Computed values

According to r2SCAN, Al4 B4 Ba1 O14 Pb1 in #2 has a bulk modulus of 52 GPa.
At the r2SCAN level, As2 Th1 Zr1 in #166 shows a bulk modulus of 113 GPa.
According to r2SCAN+rVV10, As1 I6 Sb1 in #146 has a bulk modulus of 13 GPa.
According to r2SCAN+rVV10, Ag2CdGeSe4 in Pc has a bulk modulus of 51 GPa.
According to r2SCAN+rVV10, Cl2 O3 Si2 in #148 has a bulk modulus of 18 GPa.
At the r2SCAN level, Cu1 O14 Pb3 Ru4 in #166 shows a bulk modulus of 155 GPa.
At the r2SCAN level, MnNi3 in I4/mmm shows a bulk modulus of 182 GPa.
At the r2SCAN level, H5 Ni2 Zr2 in #38 shows a bulk modulus of 158 GPa.
According to r2SCAN+rVV10, F8 Ta1 Tl1 in #65 has a bulk modulus of 38 GPa.
At the r2SCAN+D4 level, Li6Ir7Te14 in P-3m1 shows a bulk modulus of 60 GPa.
According to r2SCAN, Bi2 O2 Se3 Sr2 in #12 has a bulk modulus of 43 GPa.
At the r2SCAN+rVV10 level, YCuS2 in Pnma shows a bulk modulus of 80 GPa.
At the r2SCAN+U level, Fe6 K6 O48 Si17 Sn1 in #1 shows a bulk modulus of 53 GPa.
At the PBEsol level, Hf1 N3 Zr2 in #139 shows a bulk modulus of 274 GPa.
According to r2SCAN, C1 N3 Ti4 in #221 has a bulk modulus of 290 GPa.
At the r2SCAN level, pyrochlore lanthanum hafnium oxide shows a bulk modulus of 175 GPa.
According to r2SCAN, Al3 N4 Ta1 in #186 has a bulk modulus of 237 GPa.
According to r2SCAN, ScTiN in Cmmm has a bulk modulus of 168 GPa.
At the r2SCAN level, Na4Ga3Ge3O12(OH) in R3c shows a bulk modulus of 54 GPa.
According to r2SCAN, B2 Ge1 Mo1 Ta1 in #59 has a bulk modulus of 232 GPa.
At the r2SCAN level, Hf3 Mg1 N4 in #221 shows a bulk modulus of 260 GPa.
At the r2SCAN level, C18 In1 Si17 Ta36 in #187 shows a bulk modulus of 234 GPa.
At the r2SCAN level, Be1 P2 Si1 in #115 shows a bulk modulus of 102 GPa.
At the r2SCAN+rVV10 level, In1 Sb2 Se6 in #162 shows a bulk modulus of 31 GPa.
At the r2SCAN level, Ca2TaSbO7 in C2/m shows a bulk modulus of 165 GPa.
According to r2SCAN, Cu2 Hg1 S3 Se1 Si1 in #8 has a bulk modulus of 76 GPa.
According to r2SCAN, Hg1 Na3 O12 Ru4 in #146 has a bulk modulus of 92 GPa.
According to r2SCAN, Al1 O4 Ru1 in #14 has a bulk modulus of 235 GPa.
According to r2SCAN, tungsten semicarbide in #162 has a bulk modulus of 354 GPa.
At the r2SCAN level, beta-V2N in P-31m shows a bulk modulus of 287 GPa.
According to r2SCAN, Pa1 Ta2 in #139 has a bulk modulus of 138 GPa.
According to r2SCAN+rVV10, ordered Ta₀.₅Nb₀.₅Si₂ in #22 has a bulk modulus of 177 GPa.